Task: estimate the HSE06 result for monoclinic InAl₃As₄ (No. 8) (+2% axial strain in the [001] direction).
Answer: computed bandgap 1.9 eV